Calculated properties

Cr1 P1 Pd5 in #123, neutral missing Pd atom (VPd) (12-fold site), calculated in a cell of 28 atoms by r2SCAN → average DOS within approximately ±0.4 eV of the Fermi level 0.631 states/eV per atom, spin polarisation near the Fermi level 60.14 %, total spin magnetic moment of the cell 15.18 Bohr magnetons, maximum atom-resolved spin moment 3.615 Bohr magnetons
Mo6CdS8 in R-3, O substituting for S (next to 1 Cd and 3 Mo), 1 in 16 by PBEsol → substitution energy -0.78 eV
Hf2 N5 V1 Zr2 in #12 by PBEsol → calculated band gap Eg 0.00 eV
In9 Mg2 Sr1 in #123, neutral Sr-on-In antisite (SrIn) (site 3 of 4), calculated in a cell of 24 atoms by r2SCAN → mean outward displacement of first-shell atoms from the defect site 0.036 angstrom, maximum atomic displacement in the host lattice 0.593 angstrom
Au1 Mn1 Zn2 in #119 by PBEsol → elastic constant C12 85.90 GPa, elastic constant C13 122.2 GPa, elastic constant C33 146.7 GPa, elastic constant C44 67.89 GPa, maximum atom-resolved spin moment 3.569 Bohr magnetons, Poisson's ratio (Voigt–Reuss–Hill average) 0.371
Fe1 Hf1 Ni4 in #160 by HSE06 → average DOS within approximately ±0.4 eV of the Fermi level 0.385 states/eV per atom, spin polarisation near the Fermi level -3.25 %, maximum atom-resolved spin moment 3.221 Bohr magnetons, enthalpy of mixing ΔH_mix from the F-43m end members HfFe5 and HfNi5 -23.02 meV/atom
Sb2 Ti6 V1 in #189, neutral missing Sb atom (Va(Sb)), calculated in a cell of 27 atoms by HSEsol → average DOS within approximately ±0.4 eV of the Fermi level 0.737 states/eV per atom
CsSmS2 in R-3m, (11-20) surface, 6.2 Å film by PBEsol → net spin moment 1.25 Bohr magnetons per atom
ordered Ta0.4Nb0.6Ru in #10, neutral missing Ta atom (VTa), calculated in a cell of 30 atoms by LDA → average DOS within approximately ±0.4 eV of the Fermi level 0.728 states/eV per atom
MoVSe3Te in P3m1, Bi substituting for V, 1 in 4 by LDA → average DOS within approximately ±0.4 eV of the Fermi level 0.463 states/eV per atom, total spin magnetic moment of the cell 0.001 Bohr magnetons, maximum atom-resolved spin moment 0.000 Bohr magnetons
HfNb2MoC4 in C2/m, (010) surface, 7.9 Å film by HSE12s (remark: doubtful: it includes the strain energy of another functional's geometry) → specific surface energy 3.29 J/m^2
Hf3 Ti2 W1 in #65 by WC → calculated band gap Eg 0.00 eV
Al10 As5 Ga2 Sb6 Si1 in #156, middle dopant pair by PET-OMat-S (machine-learned potential) (remark: doubtful: the cells may differ in a second way, such as a distortion that only some of them made, so their differences needn't come from the stated change) → E_int of the pair (< 0 for attraction) 0.129 eV
Ba1 O12 Sn4 Sr1 Ti2 in #107 by MACE-MPA-0 (machine-learned potential) (remark: doubtful: it relaxed to a cell whose proportions differ from the given one's by over 8%) → ω_max(Γ) of the simulation cell 770.9 cm^-1, enthalpy of mixing ΔH_mix from the P4mm end members BaTiSn2O6 and SrTiSn2O6 1.552 meV/atom
SrBi2O6 in P-31m, Ge substituting for Bi, 1 in 6 by r²SCAN+D3(BJ)-ATM → substitution energy -0.76 eV
HfPdAs in P-62m by r²SCAN-L → average DOS within approximately ±0.2 eV of the Fermi level 0.621 states/eV per atom
Ra2 Sn1 (110) in #225, 9.0 Å slab by r2SCAN → E_vac − EF 2.63 eV
Bi2 Hg1 Sn1 (11-20) in #166, 8.8 Å slab by HSE06 → average DOS within approximately ±0.2 eV of the Fermi level 0.512 states/eV per atom
Ag3PTe4 in Pmn21, (110) surface, 11.3 Å film by r²SCAN+SOC (remark: doubtful: it includes the strain energy of another functional's geometry) → specific surface energy 0.10 J/m^2
As1 Hf1 Mo1 (10-10) in #189, 18.3 Å slab by HSE06 → E_vac − EF 3.81 eV
thortveitite-type Ca2As2O7 in #12, Sn-for-As substitution (SnAs), 1 out of 6 by r²SCAN+D3(BJ) (remark: doubtful: it includes the strain energy of another functional's geometry) → substitution energy 2.23 eV
Co1 In1 Ti2 in #12 by r²SCAN+rVV10 → heat of formation -0.27 eV atom⁻¹
Al2 Ba1 S4 in #66 by r2SCAN → K0 36 GPa
A15 V3Pd, Li-for-vanadium substitution (Li(V)), 1 out of 24 by HSE06 (remark: doubtful: it includes the strain energy of another functional's geometry) → substitution energy 0.84 eV
Ga1 In1 La6 Mn2 S14 in #143 by B1WC (remark: not the ground state) → calculated band gap Eg 2.60 eV
Al1 B1 N1 P1 (11-20) in #156, 4.7 Å slab by WC → VBM depth below vacuum 5.42 eV
Ge4 Ni5 Pd3 in #6, Pt-for-Pd substitution (PtPd) (site 1 of 3), 1 out of 6 by PET-MAD-S 1.6 (machine-learned potential) → substitution energy 0.13 eV
La2 Mo2 O7 in #141, Cl-for-O substitution (ClO) (next to 2 Mo), 1 out of 28 by r2SCAN → lattice parameter a 7.546 angstrom, c-axis lattice parameter 10.76 angstrom, average of the 2 shortest interatomic distances from the doping site 2.394 angstrom, change in cell volume per atom 3.034 %
Bi2 Pd1 Y6 (10-10) in #189, 14.5 Å slab by SOGGA → average DOS within approximately ±0.2 eV of the Fermi level 1.344 states/eV per atom
At1 Co1 O6 Ra1 in #149, neutral Cu interstitial defect (Cu(i)), calculated in a cell of 27 atoms by r2SCAN (remark: doubtful) → total spin magnetic moment of the cell 0.926 Bohr magnetons, maximum atom-resolved spin moment 0.063 Bohr magnetons
Fe7 Ni6 Pt1 in #123, Co-for-Fe substitution (CoFe) (site 1 of 4), 14.3% Co substitution by PBEsol → lattice parameter a 2.519 angstrom, c-axis lattice parameter 24.65 angstrom, average of the 12 shortest interatomic distances from the doping site 2.535 angstrom, change in cell volume per atom -0.468 %
Hg1 Mg1 Te4 Zn2 (11-20) in #156, 4.4 Å slab by HSE06 → average distance from each atom to its closest neighbor 2.623 angstrom, film thickness measured between the outermost atomic centers 2.911 angstrom, smallest interatomic separation 2.582 angstrom